With LDA, we obtain for Au1 Pd2 Pt1 (P4/mmm, no. 123) (+3% biaxial strain in the (001) plane, other dimensions held) a calculated E_gap of 0.00 eV.
With PET-MAD-S 1.6+D3(BJ) (machine-learned potential), we obtain for C1 Cl1 N1 (R3m, no. 160) an isotropic shear modulus μ (Hill approximation) of 4.32 GPa, a VRH-averaged elastic modulus E of 11.43 GPa, an elastic constant C11 of 12.98 GPa, an elastic constant C12 of 6.20 GPa, an elastic constant C13 of 1.45 GPa and an elastic constant C33 of 71.66 GPa.